Calculated properties

## Sb2SSeTe [Cm, No. 8]
HSE06+D3 results
mean spacing of the layers: 10.05 Å

## ZrTiAg8 [C2/m, No. 12]
SevenNet-l3i5 (machine-learned potential) results
shear modulus (Hill average): 27.01 GPa
Young's modulus (Hill average): 74.23 GPa
highest zone-centre vibration of the computed cell: 171.6 cm⁻¹
energy of mixing from ZrAg4 and TiAg4 in the Immm structure: 3.457 meV/atom
Poisson's ratio (Hill average): 0.374
longitudinal speed of sound in a polycrystal: 3.831 km/s

## Sc5Si3 [P6_3/mcm, No. 193], Sc-site Zr (Zr_Sc) (8-fold site), 1 out of 30
HSE06 results
substitution energy: 0.10 eV

## ScInSe2 [R3m, No. 160], Se-site Sb (Sb_Se) (site 1 of 2), 1 out of 26
r²SCAN results
remark: doubtful: the cells may differ in a second way, such as a distortion that only some of them made, so their differences needn't come from the stated change
lattice constant c: 23.65 Å
change in volume per atom: 1.788 %

## L21 NbRu2Al, Al-site Pd (Pd_Al), 1 out of 8
PBEsol results
density of states within about 0.4 eV of the Fermi level: 0.417 states/eV per atom

## CuI, neutral I-on-Cu antisite defect (I_Cu) in a sheet, supercell of 36 atoms, under iodine-rich conditions
PBEsol results
remark: doubtful: a label or description may not fit the structure that was computed
formation energy: -0.14 eV

## VRuCoNi [Pmmm, No. 47], neutral Ni monovacancy (v_Ni), 32-atom simulation cell, with respect to the elemental phases
PBEsol results
formation energy: 2.60 eV

## MnSn2SbO8 [Cmmm, No. 65], neutral Sn monovacancy (V_Sn), 24-atom simulation cell, with respect to the elemental phases
r²SCAN results
formation energy: 8.85 eV

## Pd2Au3In2, (100)-oriented film, slab thickness of about 9 Å, indexed in the ordered cell, Pd atoms nearest the surface replaced with Sn
r²SCAN results
remark: doubtful
density of states within about 0.2 eV of the Fermi level: 0.383 states/eV per atom

## PtAlO4 [I4_1md, No. 109], neutral Pt monovacancy (V_Pt), 24-atom simulation cell
HSE03+SOC results
density of states within about 0.4 eV of the Fermi level: 0.372 states/eV per atom

## PtAg3 [Pm-3m, No. 221], Ag-site Ga (Ga_Ag), 1 out of 24
TM results
density of states within about 0.4 eV of the Fermi level: 0.268 states/eV per atom

## Ca3InN3 [Cmcm, No. 63]
r2SCAN+rVV10 results
calculated band gap: 0.41 eV

## Ba4Sr2O5N [C2, No. 5], near pair
B3LYP results
remark: doubtful: the run may have ended in a false, metastable or unconverged electronic or spin state
calculated widest gap near the Fermi level: 0.617 eV
calculated gap between filled and empty levels: 0.617 eV

## Sr3Pt4Ga7 [P-1, No. 2], Pt-site Zn (Zn_Pt) (5-fold site), 1 out of 8
r²SCAN results
substitution energy: 1.71 eV

## Ba4As [R-3m, No. 166]
r2SCAN+SOC results
density of states within about 0.4 eV of the Fermi level: 1.031 states/eV per atom

## HfZr2S3Se3 [Cm, No. 8], two-dimensional structure, 2L
HSE06+D3(BJ) results
calculated smallest direct gap: 1.527 eV

## V4Cr5 [C2/m, No. 12]
r²SCAN results
density of states within about 0.4 eV of the Fermi level: 0.737 states/eV per atom

## CaMg5As4 [P-3m1, No. 164]
PET-OMAD-S (machine-learned potential) results
remark: without LO-TO splitting
highest zone-center phonon: 281 cm-1

## Sr2Au2Al [Fdd2], (100) surface, 5.4 Å film
HSE06 results
calculated band gap: 0.00 eV

## A15 W, substitutional Pb atom (Pb_W) (12-fold site), 1 out of 32
PBEsol results
substitution energy: 3.16 eV

## Ta2CrSe6 [C2/m, No. 12], two-dimensional structure, number of layers: 1
rVV10 results
formation energy: -0.54 eV/atom

## In2AlP2As [P3m1, No. 156], In-site Cd (Cd_In) (site 1 of 4), 1 out of 16
r²SCAN results
remark: doubtful: the moment doesn't fit the electron count, so bands are partly filled on this k-mesh
calculated widest gap near the Fermi level: 0.867 eV
calculated gap between filled and empty levels: 0.000 eV

## La6PAs5 [C2/m], (010) surface, 6.5 Å film
r²SCAN results
surface energy: 1.29 J/m2

## ScHf2Zr3N6 [C2/m], (010) surface, 9.6 Å film
HISS results
calculated band gap: 0.00 eV

## Mg6Pt2Ag [P-3m1, No. 164]
SevenNet-0 (machine-learned potential) results
lowest optical phonon at the zone centre (negative if imaginary): 18.45 cm⁻¹

## In6P3As2Sb [P1, No. 1], neutral P-on-As antisite defect (P_As) (site 1 of 2), 36-atom simulation cell, with respect to the elemental phases
WC results
remark: doubtful: it includes the strain energy of another functional's geometry
formation energy: 0.02 eV

## Ga4TeSeS2, two-dimensional structure
r²SCAN results
remark: doubtful
ionization potential: 5.58 eV

## SrInClBr2 [P21/m], (010) surface, 9.4 Å film
r2SCAN+SOC results
electron affinity: 2.24 eV

## CaCu2Al, (11-20)-oriented film, approximately 10 Å thick, with Si on the outermost Al sites
HSE06 results
work function: 3.49 eV

## Cd4ZnS4Te [R3m, No. 160], (11-20) face, film thickness 4.1 Å
PET-OMAD-S+D3(BJ) (machine-learned potential) results
surface energy: 0.48 J/m2

## Cd2Zn2S3Te [R3m, No. 160], Te-site Cl (Cl_Te), 1 out of 4
PET-OMat-S (machine-learned potential) results
substitution energy: -0.91 eV

## InAlSe2 [I4/mcm, No. 140], (100) face, film thickness 8.1 Å
r²SCAN results
remark: doubtful
density of states within about 0.2 eV of the Fermi level: 0.132 states/eV per atom